Simulation summary

Compound; System; Theory; Remark; Bond length Ru-H [Å]; Shortest bond length Ru-Ru [Å]; Longest bond length Ru-Ru [Å]; Bond length Ru-C (to the adsorbate) [Å]
Ru(0001) with a quarter monolayer of atomic oxygen adsorbed at hcp hollows in a (2×2) arrangement; "surface Ru atom (bonded to H and 9 Ru, and to C of the adsorbate; 1.2 Å below the adsorbate-free surface's top heavy atom) beside reacted AlHMe2 (split into CH4Al (on O and Ru) and CH3 (on Ru)), surface coverage 0.99 nm⁻²"; r2SCAN+rVV10; other products may be lower; 1.98; 2.58; 2.72; 2.32